Crystal  Space group  System  Theory  Remark  Result
Y₂GaSn₂  C2/m  -  DFT (PBEsol)  -  elastic Debye temperature 259.5 K
PtS2  -  neutral Pt-on-S antisite in a sheet, 36-atom cell, S-rich  vdW-DF-C09  doubtful: it includes the strain energy of another functional's geometry  defect formation energy 3.96 eV